Simulation summary

The In_Ga defect (2-fold site) in FeGa5 (I4/mcm, #140) (1 of 20 replaced) was studied in PBEsol+SOC (remark: doubtful), where its total magnetic moment per cell equals 2.123 Bohr magnetons and its highest spin moment of any atom equals 0.761 Bohr magnetons.
Within DFT-r2SCAN, the Zr_Bi defect (site 2 of 2) in SrBi2O4 (C2/m, #12) (1 of 8 replaced) is found to have a total magnetic moment per cell of 1 Bohr magnetons.
The neutral Vac_Hg defect in Na2HgBr4 (Cmmm, #65) (cell size N_atoms = 28) was studied in r2SCAN+D4, where its total magnetic moment per cell equals 2 Bohr magnetons and its highest spin moment of any atom equals 0.192 Bohr magnetons.
Within GAM, the neutral Vac_Se defect (next to 1 Cu, 2 Sc and 1 Zr) in ScCuZrSe4 (Imma, #74) (cell size N_atoms = 28) (remark: doubtful) is found to have a total magnetic moment per cell of 0.423 Bohr magnetons and a highest spin moment of any atom of 0.098 Bohr magnetons.
The Te_Nb defect in wolframite-type ScNbO4 (1 of 4 replaced) was studied in DFT (LDA) (remark: doubtful), where its total magnetic moment per cell equals 0.474 Bohr magnetons and its highest spin moment of any atom equals 0.089 Bohr magnetons.
Within DFT-PBEsol, the B_C defect in HfSiC2 (P-4m2, #115) (1 of 16 replaced) is found to have a total magnetic moment per cell of 0.915 Bohr magnetons and a highest spin moment of any atom of 0.243 Bohr magnetons.
Within TASK, vanadium on the Hf site in HfO2 (P42/nmc, #137) (with 6.25% vanadium) is found to have a total magnetic moment per cell of 1 Bohr magnetons and a highest spin moment of any atom of 1.022 Bohr magnetons.
The neutral Vac_Nb defect in NbOBr3 (P-421m, #113) (cell size N_atoms = 40) was studied in rVV10, where its total magnetic moment per cell equals 1 Bohr magnetons and its highest spin moment of any atom equals 0.374 Bohr magnetons.
Within DFT-HSE06, the H_N defect in CrN (I4/mmm, #139) (1 of 16 replaced) is found to have a total magnetic moment per cell of 0.152 Bohr magnetons and a highest spin moment of any atom of 2.921 Bohr magnetons.
A neutral Y vacancy (site 1 of 2) in Y2H2BrI3 (P3m1) (32-atom cell) was studied in r2SCAN+D3(BJ) (remark: doubtful: the moment doesn't fit the electron count, so bands are partly filled on this k-mesh), where its total magnetic moment per cell equals 2.554 Bohr magnetons and its highest spin moment of any atom equals 0.190 Bohr magnetons.
Within vdW-DF-C09, Cd substituting for In in InAsS4 (I-4) (1 in 5) (remark: doubtful: the moment doesn't fit the electron count, so bands are partly filled on this k-mesh) is found to have a total magnetic moment per cell of 0.620 Bohr magnetons and a highest spin moment of any atom of 0.078 Bohr magnetons.
The neutral Vac_Ag defect (3-fold site) in Ag5Hg4P8Cl5 (C2/m, #12) (cell size N_atoms = 44) was studied in DFT-PBEsol (remark: doubtful: the moment doesn't fit the electron count, so bands are partly filled on this k-mesh), where its total magnetic moment per cell equals 0.814 Bohr magnetons and its highest spin moment of any atom equals 0.140 Bohr magnetons.
Within DFT-r2SCAN, Mo substituting for Si (site 2 of 2) in kyanite (Al2SiO5) (P-1) (1 in 4) is found to have a total magnetic moment per cell of 2 Bohr magnetons and a highest spin moment of any atom of 1.100 Bohr magnetons.
Within MGGAC, Zn substituting for Co (site 3 of 7) in FeCo7Ni2 (P3m1) (14.3% Zn) (remark: doubtful) is found to have a total magnetic moment per cell of 14.46 Bohr magnetons.
The neutral F_i defect in MgTe (R-3m, #166) (cell size N_atoms = 28) was studied in DSH (remark: doubtful), where its total magnetic moment per cell equals 1 Bohr magnetons.
Within PBEsol+D3, the Sb_Si defect in wurtz-stannite Ag2CdSiS4 (1 of 4 replaced) is found to have a total magnetic moment per cell of 0.926 Bohr magnetons and a highest spin moment of any atom of 0.227 Bohr magnetons.
The Si_O defect (next to 1 Mg and 2 Mo) in wolframite-type MgMoO4 (1 of 16 replaced) was studied in DFT-r2SCAN, where its total magnetic moment per cell equals 0.000 Bohr magnetons.
Within BEEF-vdW, the Nb_Ca defect in brownmillerite-type Ca2Al2O5 (1 of 8 replaced) is found to have a total magnetic moment per cell of 3 Bohr magnetons and a highest spin moment of any atom of 2.024 Bohr magnetons.
Within DFT-r2SCAN, a neutral Na vacancy in Na2ZrF6 (P-31m) (27-atom cell) is found to have a total magnetic moment per cell of 1 Bohr magnetons and a highest spin moment of any atom of 0.168 Bohr magnetons.
The Pb_Bi defect (site 1 of 2) in CaBi2RuO6 (R3, #146) (1 of 6 replaced) was studied in DFT-HSE06, where its total magnetic moment per cell equals 7 Bohr magnetons and its highest spin moment of any atom equals 1.992 Bohr magnetons.
The Ge_Al defect in ordered In0.5Al0.5S (Ima2, #46) (1 of 8 replaced) was studied in DFT-r2SCAN, where its total magnetic moment per cell equals 1 Bohr magnetons and its highest spin moment of any atom equals 0.173 Bohr magnetons.
The neutral Vac_In defect (next to 1 N) in In3GaN2As2 (Cm, #8) (cell size N_atoms = 48) was studied in optB88-vdW (remark: doubtful), where its total magnetic moment per cell equals 0.250 Bohr magnetons and its highest spin moment of any atom equals 0.130 Bohr magnetons.
The Cu_Zn defect (site 1 of 2) in ordered Cd0.75Zn0.25S (P3m1, #156) (1 of 6 replaced) was studied in DFT-r2SCAN, where its total magnetic moment per cell equals 1 Bohr magnetons and its highest spin moment of any atom equals 0.437 Bohr magnetons.
The Bi_Ge defect in CaTiGeO5 (C2/c, #15) (1 of 4 replaced) was studied in AM05, where its total magnetic moment per cell equals 0.999 Bohr magnetons and its highest spin moment of any atom equals 0.231 Bohr magnetons.